First-principles data

Within PBEsol, the NaGaAs(001) surface (C2/m) (film 14.2 angstroms in thickness) is found to have a VBM depth below vacuum of 3.00 eV.

Within HSE06+D3(BJ), a two-dimensional crystal of Hf4ZrS4Se6 (Cm) (2 monolayers) is found to have a VBM depth below vacuum of 6.33 eV.

Within HISS, the Rb2AgRhCl6(10-10) surface (P-3m1) (film 12.0 angstroms in thickness) is found to have a VBM depth below vacuum of 6.61 eV.

Within SCAN, the (100) surface of Zn2TaN3 (Cmc21) (14.6 Å film) is found to have a VBM depth below vacuum of 5.72 eV.

Within HSE06, the (100) surface of Al5P3As2 (C2) (8.8 Å film) is found to have a VBM depth below vacuum of 5.58 eV.

Within mBEEF, the Ga4AlP4As(100) surface (I-4m2) (film 7.8 angstroms in thickness) is found to have a VBM depth below vacuum of 5.74 eV.

A two-dimensional crystal of RhBr3 (C2/m) (1-layer) was studied in rVV10, where its VBM depth below vacuum equals 6.25 eV.

the ScCuOS(101) surface (P4/nmm) (film 13.2 angstroms in thickness) was studied in HISS, where its VBM depth below vacuum equals 5.40 eV.